Relaxed structures from a DFT study of an ordered monolayer of the thiol C2H6S (R-SH → RS* + ½ H2, R = ethyl) on bare RuAl(110)

They can include metastable forms, forms that only their symmetry keeps from distorting, and reference structures, such as a clean host or a free molecule. Many lattices were held, and may come from another functional. Learned potentials proposed many of the starting structures, and made any amorphous part.

A slab (12 Al, 4 C, 10 H, 12 Ru and 2 S atoms), relaxed in rev-vdW-DF2 with the first 12 atoms held:
40
Lattice="-5.9535 4.2098 0 -2.9768 -4.2098 0 0 0 30" pbc="T T F"
Ru -2.977 -2.105 1
Al -7.442 0 1
Al -4.465 0 1
Al -1.488 0 1
Ru -5.954 2.105 1
Ru -2.977 2.105 1
Al -4.465 -2.105 3.105
Al -1.488 -2.105 3.105
Ru -5.954 0 3.105
Ru -2.977 0 3.105
Ru 0 0 3.105
Al -4.465 2.105 3.105
Ru -2.975 -2.112 5.216
Al -7.452 -0.009 5.243
Al -4.46 -0.004 5.182
Al -1.482 0.007 5.248
Ru -5.957 2.107 5.209
Ru -2.978 2.103 5.205
Al -1.485 -2.089 7.243
Al -4.445 -2.019 7.284
Al -4.491 2.03 7.287
Ru -6.001 -0.005 7.375
Ru -2.932 0.04 7.395
Ru -2.97 -4.18 7.679
S -7.227 -0.291 9.311
S -1.692 0.11 9.343
H -7.224 2.006 10.139
H -5.494 -1.987 10.199
H -3.715 -2.059 10.278
C -4.64 -2.624 10.475
H -4.884 1.049 10.476
C -7.048 1.023 10.6
C -5.671 0.95 11.241
H -7.849 0.829 11.334
H -5.523 -0.003 11.775
C -1.763 1.104 11.915
H -5.552 1.773 11.967
H -2.706 0.561 12.087
H -0.933 0.426 12.176
H -4.707 -2.249 12.61

A slab (12 Al, 4 C, 10 H, 12 Ru and 2 S atoms), relaxed in rev-vdW-DF2 with the first 12 atoms held:
40
Lattice="-5.9535 4.2098 0 -2.9768 -4.2098 0 0 0 30" pbc="T T F"
Ru -2.977 -2.105 1
Al -7.442 0 1
Al -4.465 0 1
Al -1.488 0 1
Ru -5.954 2.105 1
Ru -2.977 2.105 1
Al -4.465 -2.105 3.105
Al -1.488 -2.105 3.105
Ru -5.954 0 3.105
Ru -2.977 0 3.105
Ru 0 0 3.105
Al -4.465 2.105 3.105
Ru -5.958 -2.101 5.215
Ru -2.974 -2.104 5.204
Al -7.43 0.008 5.242
Al -4.472 -0.01 5.248
Al -1.492 0.004 5.182
Ru -5.951 2.104 5.209
Al -4.472 2.085 7.245
Al -4.483 -2.185 7.275
Al -1.462 -2.028 7.29
Ru -8.875 0.009 7.373
Ru -3.015 -0.035 7.394
Ru -5.96 -0.04 7.682
S -4.261 -0.13 9.338
S -7.663 0.311 9.32
H -3.912 -2.495 9.875
H -4.431 2.268 10.232
C -4.274 -1.62 10.44
H -6.024 2.977 10.568
C -4.941 3.18 10.579
H -5.325 -1.803 10.709
H -2.359 -1.185 11.369
C -3.411 -1.333 11.66
H -6.379 -0.272 11.93
C -7.435 -0.582 11.951
H -3.754 -0.43 12.192
H -8.023 0.271 12.322
H -3.457 -2.179 12.366
H -4.559 2.803 12.678

A slab (12 Al, 4 C, 10 H, 12 Ru and 2 S atoms), relaxed in rev-vdW-DF2 with the first 12 atoms held:
40
Lattice="-5.9535 4.2098 0 -2.9768 -4.2098 0 0 0 30" pbc="T T F"
Ru -2.977 -2.105 1
Al -7.442 0 1
Al -4.465 0 1
Al -1.488 0 1
Ru -5.954 2.105 1
Ru -2.977 2.105 1
Al -4.465 -2.105 3.105
Al -1.488 -2.105 3.105
Ru -5.954 0 3.105
Ru -2.977 0 3.105
Ru 0 0 3.105
Al -4.465 2.105 3.105
Ru -5.947 -2.101 5.219
Ru -2.984 -2.11 5.219
Al -7.441 0 5.189
Al -4.443 0.008 5.243
Al -1.51 -0.009 5.244
Ru -5.952 2.105 5.191
Al -4.466 -2.104 7.274
Al -7.469 1.975 7.264
Al -4.434 2.236 7.269
Ru -5.866 0.036 7.365
Ru -0.084 -0.033 7.365
Ru -2.976 0.001 7.727
S -1.264 -0.592 9.284
S -4.695 0.574 9.294
H -3.207 -2.873 10.306
H -5.312 -1.561 10.257
C -5.156 -0.56 10.682
C -0.834 0.512 10.714
H -6.138 -0.166 10.991
H -1.777 0.906 11.118
H -5.181 3.376 11.275
H -3.185 -0.934 11.523
C -6.029 3.9 11.745
C -4.16 -0.526 11.828
H -4.011 0.506 12.187
H -6.68 3.137 12.204
H -8.62 0.341 12.548
H -4.532 -1.127 12.676

A slab (8 Al, 2 C, 5 H, 8 Ru and 1 S atoms), relaxed in rev-vdW-DF2 with the first 8 atoms held:
24
Lattice="-2.9768 4.2098 0 -2.9768 -4.2098 0 0 0 30" pbc="T T F"
Ru -2.977 -2.105 1
Al -4.465 0 1
Al -1.488 0 1
Ru -2.977 2.105 1
Al -1.488 -2.105 3.105
Ru -2.977 0 3.105
Ru 0 0 3.105
Al -1.488 2.105 3.105
Ru -2.972 -2.1 5.206
Al -1.49 0.006 5.168
Ru -2.981 2.111 5.205
Al -4.464 0.003 5.269
Al -1.488 -2.096 7.289
Al -1.489 2.086 7.261
Ru -2.942 -0.019 7.437
Ru -0.036 -0.019 7.431
S -4.468 0.088 9.201
H -1.418 1.93 9.834
C -4.508 -1.334 10.397
H -3.691 2.78 10.54
H -3.611 -1.197 11.025
C -2.82 2.904 11.203
H -2.93 3.853 11.752
H -2.824 2.079 11.936

A slab (8 Al, 2 C, 5 H, 8 Ru and 1 S atoms), relaxed in rev-vdW-DF2 with the first 8 atoms held:
24
Lattice="5.9535 0 0 0 4.2098 0 0 0 30" pbc="T T F"
Al 1.488 0 1
Al 4.465 0 1
Ru 0 2.105 1
Ru 2.977 2.105 1
Ru 0 0 3.105
Ru 2.977 0 3.105
Al 1.488 2.105 3.105
Al 4.465 2.105 3.105
Al 1.489 0.012 5.179
Al 4.465 0.008 5.242
Ru 0.011 2.115 5.212
Ru 2.965 2.115 5.211
Al 4.464 2.093 7.206
Al 1.491 2.085 7.375
Ru 0.013 4.174 7.43
Ru 2.965 4.185 7.433
S 4.469 0.082 9.173
H 3.85 2.243 10.354
H 0.428 2.257 10.398
C 4.415 3.144 10.637
C 5.81 2.83 11.146
H 3.823 3.718 11.369
H 0.416 3.753 11.367
H 5.75 2.233 12.072

A slab (8 Al, 2 C, 5 H, 8 Ru and 1 S atoms), relaxed in rev-vdW-DF2 with the first 8 atoms held:
24
Lattice="-2.9768 4.2098 0 -2.9768 -4.2098 0 0 0 30" pbc="T T F"
Ru -2.977 -2.105 1
Al -4.465 0 1
Al -1.488 0 1
Ru -2.977 2.105 1
Al -1.488 -2.105 3.105
Ru -2.977 0 3.105
Ru 0 0 3.105
Al -1.488 2.105 3.105
Ru -2.972 -2.1 5.205
Al -1.489 0.006 5.169
Ru -2.981 2.111 5.205
Al -4.464 0.003 5.271
Al -1.487 -2.096 7.292
Al -1.489 2.084 7.26
Ru -2.94 -0.021 7.438
Ru -0.034 -0.019 7.432
S -4.464 0.085 9.202
H -1.483 1.921 9.825
C -4.516 -1.341 10.394
H -3.696 2.904 10.595
H -3.595 -1.242 10.993
C -2.801 2.946 11.238
H -2.835 3.879 11.823
H -2.84 2.096 11.94

A slab (20 Al, 4 C, 10 H, 20 Ru and 2 S atoms), relaxed in rev-vdW-DF2 with the first 20 atoms held:
56
Lattice="-8.9303 8.4196 0 -2.9768 -4.2098 0 0 0 30" pbc="T T F"
Ru -2.977 -2.105 1
Al -4.465 0 1
Al -1.488 0 1
Ru -8.93 2.105 1
Ru -5.954 2.105 1
Ru -2.977 2.105 1
Al -10.419 4.21 1
Al -7.442 4.21 1
Al -4.465 4.21 1
Ru -8.93 6.315 1
Al -4.465 -2.105 3.105
Al -1.488 -2.105 3.105
Ru -5.954 0 3.105
Ru -2.977 0 3.105
Ru 0 0 3.105
Al -7.442 2.105 3.105
Al -4.465 2.105 3.105
Ru -8.93 4.21 3.105
Ru -5.954 4.21 3.105
Al -7.442 6.315 3.105
Ru -2.982 -2.109 5.206
Al -7.439 -0.001 5.189
Al -4.466 0 5.21
Al -1.489 0.001 5.184
Ru -8.929 2.115 5.208
Ru -5.947 2.111 5.205
Ru -2.976 2.104 5.218
Al -7.439 4.202 5.249
Ru -8.933 6.302 5.209
Al -10.423 4.215 5.25
Al -7.447 6.311 7.222
Al -1.467 -2.053 7.28
Ru -5.991 -0.027 7.298
Ru -2.932 0.033 7.293
Al -7.462 2.05 7.275
Al -4.434 -2.062 7.372
Al -4.492 2.072 7.37
Ru -11.881 4.244 7.414
Ru -5.989 4.184 7.417
Ru -8.928 4.195 7.678
S -10.621 4.095 9.34
S -7.237 4.307 9.36
H -7.259 1.897 9.827
H -1.457 -1.939 9.856
C -7.111 2.8 10.448
H -3.811 -2.572 10.525
C -10.59 5.574 10.458
H -6.062 2.812 10.786
H -9.728 5.412 11.126
C -2.97 -2.735 11.218
H -9.129 2.808 11.248
C -8.091 2.843 11.609
H -3.176 -3.649 11.799
H -2.929 -1.884 11.918
H -7.953 3.75 12.219
H -7.928 1.968 12.261

A slab (20 Al, 4 C, 10 H, 20 Ru and 2 S atoms), relaxed in rev-vdW-DF2 with the first 20 atoms held:
56
Lattice="2.9768 8.4196 0 -5.9535 4.2098 0 0 0 30" pbc="T T F"
Ru -2.977 2.105 1
Ru 0 2.105 1
Al -4.465 4.21 1
Al -1.488 4.21 1
Al 1.488 4.21 1
Ru -2.977 6.315 1
Ru 0 6.315 1
Al -1.488 8.42 1
Al 1.488 8.42 1
Ru -2.977 10.524 1
Ru 0 0 3.105
Al -1.488 2.105 3.105
Ru -2.977 4.21 3.105
Ru 0 4.21 3.105
Al -4.465 6.315 3.105
Al -1.488 6.315 3.105
Al 1.488 6.315 3.105
Ru -2.977 8.42 3.105
Ru 0 8.42 3.105
Al -1.488 10.524 3.105
Ru -2.976 2.118 5.203
Ru 0.001 2.131 5.214
Al -4.479 4.206 5.182
Ru -2.976 6.313 5.204
Ru 0 6.287 5.211
Al -1.477 8.421 5.184
Al 1.489 8.419 5.203
Ru -2.978 10.51 5.2
Al -1.491 4.21 5.257
Al -4.461 8.415 5.256
Al -1.478 2.051 7.28
Ru -5.91 4.214 7.299
Al -4.456 6.299 7.295
Al -1.497 6.359 7.283
Al 1.48 6.382 7.263
Ru -0.037 8.429 7.294
Al -1.487 10.53 7.336
Ru -2.963 4.221 7.407
Ru -2.993 8.447 7.412
Ru -0.001 4.25 7.697
S -1.715 4.109 9.33
S -4.24 8.493 9.344
H 1.629 6.703 9.769
H -1.737 6.478 9.955
H -1.938 10.191 10.256
H -4.054 5.549 10.448
C 1.854 5.812 10.391
C -1.883 5.531 10.507
C -2.723 10.119 11.026
H -1.062 5.409 11.231
C -3.241 5.472 11.188
H 1.064 5.715 11.152
H -3.366 4.528 11.742
H -2.509 9.242 11.656
H -2.667 11.023 11.657
H -3.343 6.309 11.898

A slab (20 Al, 4 C, 10 H, 20 Ru and 2 S atoms), relaxed in rev-vdW-DF2 with the first 20 atoms held:
56
Lattice="2.9768 8.4196 0 -5.9535 4.2098 0 0 0 30" pbc="T T F"
Ru -2.977 2.105 1
Ru 0 2.105 1
Al -4.465 4.21 1
Al -1.488 4.21 1
Al 1.488 4.21 1
Ru -2.977 6.315 1
Ru 0 6.315 1
Al -1.488 8.42 1
Al 1.488 8.42 1
Ru -2.977 10.524 1
Ru 0 0 3.105
Al -1.488 2.105 3.105
Ru -2.977 4.21 3.105
Ru 0 4.21 3.105
Al -4.465 6.315 3.105
Al -1.488 6.315 3.105
Al 1.488 6.315 3.105
Ru -2.977 8.42 3.105
Ru 0 8.42 3.105
Al -1.488 10.524 3.105
Ru -2.976 2.117 5.202
Ru 0.002 2.13 5.212
Al -4.48 4.205 5.184
Ru -2.976 6.312 5.205
Ru -0.001 6.286 5.212
Al -1.477 8.42 5.185
Al 1.489 8.418 5.203
Ru -2.977 10.51 5.199
Al -1.49 4.21 5.256
Al -4.461 8.414 5.256
Al -1.477 2.053 7.277
Ru -5.915 4.215 7.3
Al -4.456 6.294 7.294
Al -1.497 6.362 7.285
Al 1.479 6.379 7.265
Ru -0.034 8.431 7.296
Al -1.489 10.531 7.335
Ru -2.962 4.219 7.404
Ru -2.995 8.448 7.411
Ru -0.001 4.249 7.694
S -1.713 4.11 9.327
S -4.243 8.467 9.344
H 1.637 6.667 9.815
H -1.752 6.477 9.959
H -1.929 10.175 10.265
C 1.866 5.764 10.417
H -4.057 5.53 10.468
C -1.885 5.527 10.508
C -2.704 10.054 11.04
H -1.057 5.412 11.226
C -3.237 5.451 11.2
H 1.084 5.654 11.186
H -2.47 9.146 11.619
H -3.35 4.501 11.746
H -2.65 10.921 11.718
H -3.339 6.28 11.92

A slab (20 Al, 4 C, 10 H, 20 Ru and 2 S atoms), relaxed in rev-vdW-DF2 with the first 20 atoms held:
56
Lattice="2.9768 8.4196 0 -5.9535 4.2098 0 0 0 30" pbc="T T F"
Ru -2.977 2.105 1
Ru 0 2.105 1
Al -4.465 4.21 1
Al -1.488 4.21 1
Al 1.488 4.21 1
Ru -2.977 6.315 1
Ru 0 6.315 1
Al -1.488 8.42 1
Al 1.488 8.42 1
Ru -2.977 10.524 1
Ru 0 0 3.105
Al -1.488 2.105 3.105
Ru -2.977 4.21 3.105
Ru 0 4.21 3.105
Al -4.465 6.315 3.105
Al -1.488 6.315 3.105
Al 1.488 6.315 3.105
Ru -2.977 8.42 3.105
Ru 0 8.42 3.105
Al -1.488 10.524 3.105
Ru -2.976 2.133 5.212
Ru 0 2.107 5.204
Ru -2.979 6.29 5.212
Ru -0.001 6.301 5.203
Al -4.451 8.425 5.184
Al -1.489 8.42 5.204
Al 1.477 8.418 5.184
Ru -2.976 10.539 5.2
Al -4.469 4.215 5.256
Al -1.486 4.209 5.257
Al -1.48 2.06 7.285
Al -4.474 6.333 7.293
Al 1.488 6.308 7.334
Al -1.5 6.367 7.278
Ru -3.018 8.416 7.3
Ru 0.036 8.409 7.295
Al -1.479 10.459 7.266
Ru -0.015 4.2 7.407
Ru -2.959 12.601 7.411
Ru -2.975 4.17 7.694
S -4.687 4.167 9.343
S -1.265 4.314 9.328
H -1.62 10.18 9.828
H -1.22 1.949 9.962
H 1.935 6.639 10.25
C -1.865 11.083 10.422
C -1.093 2.9 10.513
H -4.875 7.119 10.484
C -3.254 10.993 11.031
H -1.926 3.012 11.226
C 0.255 2.977 11.212
H -1.093 11.208 11.198
H 2.447 7.697 11.593
H -3.303 10.136 11.723
H 0.36 3.924 11.766
H 0.357 2.144 11.926
